Calculations on interstitial Rh in monoclinic HfO2 (P21/c) (charge +2, spin 1/2, about Ci symmetry, nucleus: Rh with 4 O at 2.00 to 2.01 Å and 2 Hf at 2.57 Å, part of the defect and with the most spin) with r²SCAN on HSE06 geometries (remark: transition-metal guests' couplings missed their lab check; the orbital term is left out, and may be large) yield an isotropic ¹⁰³Rh hyperfine coupling a of -91.5 MHz and an anisotropic ¹⁰³Rh hyperfine constant b (A∥ = a + 2b) of -16.8 MHz. Calculations on Ir(acac)(CO)2 adsorbed on B-precovered Ir(211) (2.2 B/nm²) (1.82 nm² cell, acac: acetylacetonate) with r²SCAN+rVV10//rev-vdW-DF2 (remark: the same calculation in rev-vdW-DF2 missed its lab check on clean surfaces; it binds differently on the clean surface) yield a change in adsorption energy relative to the clean surface (positive = weaker binding) of 1.08 eV. With r2SCAN, we obtain for an O atom (bonded to 1 In and 3 Ga; to 3 Ga without the defect; 3.11 Å from the defect) at interstitial H (charge -1; as a hydroxyl; nearest metals Ga at 2.5 Å, Ga at 2.5 Å, Ga at 2.5 Å, Ga at 2.6 Å and In at 2.8 Å) in amorphous InGaO_x (In/Ga = 1/2) (remark: not checked against measurements; a learned potential made the glass; metals trap two of the electrons, and in HSE06 such forms are almost never as stable as charge +1; includes a lasting rearrangement of the glass; without the cell's charged background, about 0.2 eV higher per unit of positive charge; with the core hole its sign may differ) an initial-state O 1s binding energy relative to the average for oxygen in the defect-free film of 0.24 eV and an initial-state oxygen 1s core-electron binding energy minus that of the same atom without the defect of -0.51 eV. With optB88-vdW//rev-vdW-DF2, we obtain for the reaction Al(dmap)I* → AlI* + dmap* on Al-terminated NiAl(100) (dmap: 1-dimethylamino-2-propoxide) (remark: the same calculation in rev-vdW-DF2 missed its lab check; the barrier may be far too high, as the path may not begin at the reactant's lowest pose; DFT didn't follow the whole path) an activation energy from the adsorbed reactant of 0.69 eV. Calculations on an Al atom (bonded to 1 O at 1.90 Å and 5 Ti at 2.76 to 3.14 Å; 2.7 Å from the defect's centre; in the electrode's outer plane) at a Ti vacancy (in the electrode's outer plane) in a stack of monoclinic HfO2(001) between Ti3AlC(001) electrodes with r²SCAN ΔSCF (remark: atoms' shifts narrowly missed their lab check; one small model of the interface; atoms move off their sites; the stack's own moments are left out) yield an Al 2p BE (vs. EF, calibrated to one measured line) of 72.95 eV. Calculations on the C_O–Ga_Al complex in alpha-Al2O3 (charge +1, spin 1/2, about C1 symmetry, nucleus: O with 4 Al at 1.85 to 2.17 Å, 2.5 Å from the atom with the most spin) with HSE06 (remark: this charge is never the stable one) yield a PAW-sphere p spin population of the atom of 0.046 electrons. Calculations on Ru on Ni sites at the coincidence-matched bcc Ta(110)/NiAl(110) interface (A = 0.70 nm² per solute, coincidence lattice of 2:3 surface meshes, azimuthal rotation 0°, Ta strained by 0.1% and 0.1%) with r2SCAN (remark: not checked against measurements; an idealized interface, with no sites tried inside the Ta; the conductor would break within itself first) yield a ΔEFS of a substitutional solute, bulk NiAl site to NiAl fracture surface (negative if bound) of 0.05 eV. Calculations on an O atom (bonded to 2 In and 1 Ga at 1.85 to 2.16 Å) in amorphous InGaO_x (In/Ga = 3/1) (pristine structure from quench run 6) with LAK on r²SCAN geometries (remark: such values missed their lab check; a learned potential made the glass) yield a ¹⁷O C_Q of 4.66 MHz. With r²SCAN+rVV10, we obtain for cubic zinc-blende GaN with 8.33% of the cations substituted by Li and 16.7% by Si (zero external stress, random alloy modelled by one Ga36Si8Li4N48 SQS) a mean qB(Ga) of 1.65 e, a mean qB(Li) of 0.87 e, a mean qB(Si) of 3.14 e and a mean qB(N) of -1.83 e. Calculations on nitrogen vacancy near the Al2O3/GaN(0001) interface (in the GaN, 0.9 Å away from interface 2 with Al2O3, nitrogen face (000-1)) with HISS (remark: one site in one model; one charge is only metastable; the same calculation in HSE06 missed its lab check) yield a +1/0 trap level above the GaN valence band edge of 4.30 eV and a 0/-1 trap level above the GaN valence band edge of 4.37 eV. Calculations on an ordered monolayer of the amine C12H27N (R-NH2 → RNH2*, R = dodecyl) on pristine (100) face of ZrN (1-molecule cell, 4.77 molecules/nm²) with optB88-vdW on rev-vdW-DF2 geometries (remark: not checked against measurements) yield a ΔE_rxn per molecule (vs uncoated surface + gas, negative if favourable) of -2.27 eV. Calculations on gaseous Co(MeCp)(CO)2 (name: dicarbonyl(methylcyclopentadienyl)cobalt) with binary-encounter-Bethe (BEB) theory on G0W0 levels//ωB97X-D3(BJ) (remark: not checked against measurements) yield an electron-impact total ionization cross section (TICS) at 50 eV of 22.0 Å², an electron-impact total ionization cross section (TICS) at 70 eV of 24.1 Å², an electron-impact total ionization cross section (TICS) at 100 eV of 24.2 Å², an electron-impact total ionization cross section (TICS) at 200 eV of 20.4 Å², an electron-impact total ionization cross section (TICS) at 500 eV of 12.7 Å² and an electron-impact total ionization cross section (TICS) at 1000 eV of 7.93 Å².